First-principles data

transition-state theory on RPBE with PBEsol's prefactor predicts that a single Ge adatom on Rh(110) (remark: the same calculation in r2SCAN+rVV10 missed its lab check on barriers) has a Γ_hop per path in the easiest direction at 25 °C of 1.9e+07 s⁻¹, a Γ_hop per path in the easiest direction at 100 °C of 1.9e+08 s⁻¹, a Γ_hop per path in the easiest direction at 250 °C of 2.7e+09 s⁻¹ and a Γ_hop per path in the easiest direction at 400 °C of 1.1e+10 s⁻¹.
transition-state theory on r²SCAN+rVV10 with RPBE's prefactor gives a single S adatom on Ni(100) (remark: this method missed its lab check on barriers) a Γ_hop per path in the easiest direction at 25 °C of 1.3e-06 s⁻¹, a Γ_hop per path in the easiest direction at 100 °C of 0.0072 s⁻¹, a Γ_hop per path in the easiest direction at 250 °C of 130 s⁻¹ and a Γ_hop per path in the easiest direction at 400 °C of 30000 s⁻¹.
transition-state theory on r²SCAN+rVV10 gives a single copper adatom on the (111) surface of platinum with quarter-monolayer carbon coverage (remark: not checked against measurements; a lower route may have been missed; the program warned about an electronic state; the added element's arrangement is assumed) a Γ_hop per path in the easiest direction at 25 °C of 15000 s⁻¹, a Γ_hop per path in the easiest direction at 100 °C of 710000 s⁻¹, a Γ_hop per path in the easiest direction at 250 °C of 6e+07 s⁻¹ and a Γ_hop per path in the easiest direction at 400 °C of 7e+08 s⁻¹.
transition-state theory on RPBE with r²SCAN+rVV10's prefactor gives an Au adatom on Al(110) (remark: the same calculation in r2SCAN+rVV10 missed its lab check on barriers) a Γ_hop per path in the easiest direction at 25 °C of 790 s⁻¹, a Γ_hop per path in the easiest direction at 100 °C of 62000 s⁻¹, a Γ_hop per path in the easiest direction at 250 °C of 9.1e+06 s⁻¹ and a Γ_hop per path in the easiest direction at 400 °C of 1.4e+08 s⁻¹.
transition-state theory on r²SCAN+rVV10 predicts that a single Mn adatom on Ir(111) under 1.5% of biaxial compression (remark: not checked against measurements) has a Γ_hop per path in the easiest direction at 25 °C of 4e+09 s⁻¹, a Γ_hop per path in the easiest direction at 100 °C of 1.4e+10 s⁻¹ and a Γ_hop per path in the easiest direction at 250 °C of 6.2e+10 s⁻¹.
transition-state theory on RPBE with r²SCAN+rVV10's prefactor predicts that a V adatom on W(110) (remark: the same calculation in r2SCAN+rVV10 missed its lab check on barriers; functionals disagree on its spin) has a Γ_hop per path in the easiest direction at 25 °C of 1000 s⁻¹, a Γ_hop per path in the easiest direction at 100 °C of 84000 s⁻¹, a Γ_hop per path in the easiest direction at 250 °C of 1.3e+07 s⁻¹ and a Γ_hop per path in the easiest direction at 400 °C of 2.1e+08 s⁻¹.
transition-state theory on r²SCAN+rVV10 with PBEsol's prefactor gives an isolated Ti adatom on one pseudomorphic Ti layer grown on Ta(110) (remark: not checked against measurements; functionals disagree on its spin; the added element's arrangement is assumed) a Γ_hop per path in the easiest direction at 25 °C of 5.3e+09 s⁻¹, a Γ_hop per path in the easiest direction at 100 °C of 1.8e+10 s⁻¹ and a Γ_hop per path in the easiest direction at 250 °C of 7.6e+10 s⁻¹.
transition-state theory on PBEsol predicts that a lone Au adatom on biaxially stretched single-layer WSe2 (1.5% tensile strain) (remark: the same calculation in r2SCAN+rVV10 missed its lab check on barriers; the prefactor is assumed, and may be tenfold off) has a Γ_hop per path in the easiest direction at 25 °C of 1.2e+11 s⁻¹ and a Γ_hop per path in the easiest direction at 100 °C of 3.3e+11 s⁻¹.
transition-state theory on HSE06//r²SCAN+rVV10 with r²SCAN+rVV10's prefactor gives a single Na adatom on Si(111), with one H on each top Si atom (remark: the same calculation in r2SCAN+rVV10 missed its lab check on barriers; the program warned about an electronic state; only a scale, as the barrier is under 3 kT) a Γ_hop per path in the easiest direction at 400 °C of 1.5e+11 s⁻¹.
transition-state theory on r²SCAN+rVV10 gives a single W adatom on a coherently strained Re bilayer on a substrate of Ru(0001) (remark: not checked against measurements; the added element's arrangement is assumed) a Γ_hop per path in the easiest direction at 25 °C of 300000 s⁻¹, a Γ_hop per path in the easiest direction at 100 °C of 7.2e+06 s⁻¹, a Γ_hop per path in the easiest direction at 250 °C of 2.6e+08 s⁻¹ and a Γ_hop per path in the easiest direction at 400 °C of 2e+09 s⁻¹.
transition-state theory on r²SCAN+rVV10 with rev-vdW-DF2's prefactor gives a single Sb adatom on bare TiN(111), ending in Ti (remark: this method missed its lab check on barriers; the program warned about an electronic state; the slab's magnetism may be an artefact; only a scale, as the barrier is under 3 kT) a Γ_hop per path in the easiest direction at 400 °C of 1.1e+11 s⁻¹.
transition-state theory on RPBE with PBEsol's prefactor predicts that a single Cl adatom on Pd(111) (remark: the same calculation in r2SCAN+rVV10 missed its lab check on barriers; the slab's magnetism may be an artefact) has a Γ_hop per path in the easiest direction at 25 °C of 2e+10 s⁻¹ and a Γ_hop per path in the easiest direction at 100 °C of 5.6e+10 s⁻¹.
transition-state theory on PBEsol with r²SCAN+rVV10's prefactor predicts that a single Mo adatom on Au(111) under 3% of biaxial tension (remark: not checked against measurements; the adatom is only metastable, as it can enter the surface; the adatom is metastable, as it's lower once it enters or rearranges the surface; functionals disagree on its spin) has a Γ_hop per path in the easiest direction at 25 °C of 2.7e+10 s⁻¹ and a Γ_hop per path in the easiest direction at 100 °C of 6.5e+10 s⁻¹.
transition-state theory on r²SCAN+rVV10 with PBEsol's prefactor gives an isolated Al adatom on strained Ti(0001) (in-plane εxx = εyy = −3%) (remark: not checked against measurements; probably depends on the cell's size; the clean slab's structure differs between functionals; only a scale, as the barrier is under 3 kT) a Γ_hop per path in the easiest direction at 400 °C of 3e+11 s⁻¹.
transition-state theory on RPBE with r²SCAN+rVV10's prefactor gives a single Co adatom on Ag(111) under 1.5% of biaxial tension (remark: not checked against measurements; only a scale, as the barrier is under 3 kT) a Γ_hop per path in the easiest direction at 25 °C of 3.7e+11 s⁻¹, a Γ_hop per path in the easiest direction at 100 °C of 5.3e+11 s⁻¹, a Γ_hop per path in the easiest direction at 250 °C of 7.9e+11 s⁻¹ and a Γ_hop per path in the easiest direction at 400 °C of 9.9e+11 s⁻¹.
transition-state theory on PBEsol predicts that a single Mo adatom on monolayer h-BN under 1.5% of biaxial tension (remark: the same calculation in r2SCAN+rVV10 missed its lab check on barriers; a barrier under about 0.01 eV isn't resolved; the program warned about an electronic state; the prefactor is assumed, and may be tenfold off; only a scale, as the barrier is under 3 kT) has a Γ_hop per path in the easiest direction at 25 °C of 5.5e+12 s⁻¹, a Γ_hop per path in the easiest direction at 100 °C of 7.1e+12 s⁻¹, a Γ_hop per path in the easiest direction at 250 °C of 1e+13 s⁻¹ and a Γ_hop per path in the easiest direction at 400 °C of 1.3e+13 s⁻¹.
transition-state theory on r²SCAN+rVV10 gives a single Na adatom on the clean (0001) surface of α-quartz SiO2, reconstructed into siloxane bridges (remark: this method missed its lab check on barriers; the search for paths was incomplete; a saddle lies slightly off the traced path; the prefactor is assumed, and may be tenfold off; only a scale, as the barrier is under 3 kT) a Γ_hop per path in the easiest direction at 100 °C of 6.7e+11 s⁻¹, a Γ_hop per path in the easiest direction at 250 °C of 1.9e+12 s⁻¹ and a Γ_hop per path in the easiest direction at 400 °C of 3.6e+12 s⁻¹.
transition-state theory on r²SCAN+rVV10 gives a single Ni atom adsorbed on the Mo(110) surface at a biaxial tensile strain of 1.5% (remark: not checked against measurements) a Γ_hop per path in the easiest direction at 25 °C of 110000 s⁻¹, a Γ_hop per path in the easiest direction at 100 °C of 3e+06 s⁻¹, a Γ_hop per path in the easiest direction at 250 °C of 1.2e+08 s⁻¹ and a Γ_hop per path in the easiest direction at 400 °C of 9.7e+08 s⁻¹.
transition-state theory on HSE06//r²SCAN+rVV10 with r²SCAN+rVV10's prefactor gives a single Sn adatom on monolayer MoSe2 (remark: the same calculation in r2SCAN+rVV10 missed its lab check on barriers; only a scale, as the barrier is under 3 kT) a Γ_hop per path in the easiest direction at 400 °C of 1.2e+10 s⁻¹.
transition-state theory on RPBE with r²SCAN+rVV10's prefactor gives a single Os adatom on bare TaC(100) (remark: the same calculation in r2SCAN+rVV10 missed its lab check on barriers) a Γ_hop per path in the easiest direction at 25 °C of 70000 s⁻¹, a Γ_hop per path in the easiest direction at 100 °C of 1.7e+06 s⁻¹, a Γ_hop per path in the easiest direction at 250 °C of 6.6e+07 s⁻¹ and a Γ_hop per path in the easiest direction at 400 °C of 5e+08 s⁻¹.
transition-state theory on r²SCAN+rVV10 predicts that a Si adatom on Re(0001) (remark: this method missed its lab check on barriers) has a Γ_hop per path in the easiest direction at 25 °C of 1.8e+08 s⁻¹, a Γ_hop per path in the easiest direction at 100 °C of 1.4e+09 s⁻¹, a Γ_hop per path in the easiest direction at 250 °C of 1.4e+10 s⁻¹ and a Γ_hop per path in the easiest direction at 400 °C of 4.8e+10 s⁻¹.
transition-state theory on rev-vdW-DF2 predicts that a single Sb adatom on monolayer WS2 (remark: the same calculation in r2SCAN+rVV10 missed its lab check on barriers; a closer site of lower spin may have been missed; the prefactor is assumed, and may be tenfold off; only a scale, as the barrier is under 3 kT) has a Γ_hop per path in the easiest direction at 25 °C of 3.1e+12 s⁻¹, a Γ_hop per path in the easiest direction at 100 °C of 4.4e+12 s⁻¹, a Γ_hop per path in the easiest direction at 250 °C of 7.3e+12 s⁻¹ and a Γ_hop per path in the easiest direction at 400 °C of 1e+13 s⁻¹.
transition-state theory on r²SCAN+rVV10 predicts that a single Nb adatom on monolayer MoTe2 (remark: this method missed its lab check on barriers; the adatom is metastable, as it's lower once it enters or rearranges the surface; the program warned about an electronic state) has a Γ_hop per path in the easiest direction at 25 °C of 11000 s⁻¹, a Γ_hop per path in the easiest direction at 100 °C of 640000 s⁻¹, a Γ_hop per path in the easiest direction at 250 °C of 6.7e+07 s⁻¹ and a Γ_hop per path in the easiest direction at 400 °C of 8.9e+08 s⁻¹.
transition-state theory on PBEsol gives a single Mo adatom on Cu(111) with Mo in a quarter of its top layer (remark: not checked against measurements; a lower route may have been missed; functionals disagree on its spin; the added element's arrangement is assumed) a Γ_hop per path in the easiest direction at 25 °C of 2.9 s⁻¹, a Γ_hop per path in the easiest direction at 100 °C of 820 s⁻¹, a Γ_hop per path in the easiest direction at 250 °C of 520000 s⁻¹ and a Γ_hop per path in the easiest direction at 400 °C of 1.9e+07 s⁻¹.
transition-state theory on PBEsol with r²SCAN+rVV10's prefactor gives a Pt adatom on Nb(100) (remark: the same calculation in r2SCAN+rVV10 missed its lab check on barriers) a Γ_hop per path in the easiest direction at 25 °C of 2.4e-11 s⁻¹, a Γ_hop per path in the easiest direction at 100 °C of 9.8e-07 s⁻¹, a Γ_hop per path in the easiest direction at 250 °C of 0.17 s⁻¹ and a Γ_hop per path in the easiest direction at 400 °C of 140 s⁻¹.
transition-state theory on rev-vdW-DF2 predicts that a single Pd adatom on θ-TaN(0001) where NH fills every position of the next N (remark: the same calculation in r2SCAN+rVV10 missed its lab check on barriers; an idealized termination; only a scale, as the barrier is under 3 kT) has a Γ_hop per path in the easiest direction at 100 °C of 7.1e+10 s⁻¹, a Γ_hop per path in the easiest direction at 250 °C of 1.6e+11 s⁻¹ and a Γ_hop per path in the easiest direction at 400 °C of 2.6e+11 s⁻¹.
transition-state theory on r²SCAN+rVV10 predicts that a single Mn adatom on graphene under 1.5% of biaxial tension (remark: this method missed its lab check on barriers; only a scale, as the barrier is under 3 kT) has a Γ_hop per path in the easiest direction at 250 °C of 2.2e+11 s⁻¹ and a Γ_hop per path in the easiest direction at 400 °C of 4.1e+11 s⁻¹.
transition-state theory on PBEsol with r²SCAN+rVV10's prefactor gives Bi_1 on clean AlN(10-10) (remark: the same calculation in r2SCAN+rVV10 missed its lab check on barriers) a Γ_hop per path in the easiest direction at 25 °C of 56000 s⁻¹, a Γ_hop per path in the easiest direction at 100 °C of 1.8e+06 s⁻¹, a Γ_hop per path in the easiest direction at 250 °C of 9e+07 s⁻¹ and a Γ_hop per path in the easiest direction at 400 °C of 7.9e+08 s⁻¹.
transition-state theory on RPBE with r²SCAN+rVV10's prefactor predicts that a lone H adatom on the bare (010) face of NiSi (space group No. 62 in the Pnma setting, b shortest) (remark: the same calculation in r2SCAN+rVV10 missed its lab check on barriers; probably depends on the cell's size; the thin slab distorts; the surface is metastable, as it has a lower form) has a Γ_hop per path in the easiest direction at 25 °C of 90 s⁻¹, a Γ_hop per path in the easiest direction at 100 °C of 15000 s⁻¹, a Γ_hop per path in the easiest direction at 250 °C of 5.6e+06 s⁻¹ and a Γ_hop per path in the easiest direction at 400 °C of 1.5e+08 s⁻¹.
transition-state theory on HSE06//r²SCAN+rVV10 with r²SCAN+rVV10's prefactor gives an isolated In adatom on H-terminated Ge(100)-(2×1) (one H per dimer atom) (remark: the same calculation in r2SCAN+rVV10 missed its lab check on barriers; may depend on the cell and k-mesh) a Γ_hop per path in the easiest direction at 25 °C of 2.2e+08 s⁻¹, a Γ_hop per path in the easiest direction at 100 °C of 1.1e+09 s⁻¹, a Γ_hop per path in the easiest direction at 250 °C of 7.3e+09 s⁻¹ and a Γ_hop per path in the easiest direction at 400 °C of 2e+10 s⁻¹.
transition-state theory on RPBE with r²SCAN+rVV10's prefactor gives a Zn adatom on Mg(0001) (remark: the same calculation in r2SCAN+rVV10 missed its lab check on barriers; only a scale, as the barrier is under 3 kT) a Γ_hop per path in the easiest direction at 25 °C of 3.4e+11 s⁻¹, a Γ_hop per path in the easiest direction at 100 °C of 4.6e+11 s⁻¹, a Γ_hop per path in the easiest direction at 250 °C of 6.6e+11 s⁻¹ and a Γ_hop per path in the easiest direction at 400 °C of 8.1e+11 s⁻¹.
transition-state theory on rev-vdW-DF2 with r²SCAN+rVV10's prefactor gives an adsorbed Na monomer on ML 1T-ZrS2 (remark: the same calculation in r2SCAN+rVV10 missed its lab check on barriers) a Γ_hop per path in the easiest direction at 25 °C of 2e+10 s⁻¹ and a Γ_hop per path in the easiest direction at 100 °C of 5.4e+10 s⁻¹.